calcium vanadium oxide (Ca₅V₄O₁₅) in P321, (101̄0) slab by r²SCAN (remark: perhaps lowered by a distortion) → specific surface energy 0.5 J/m2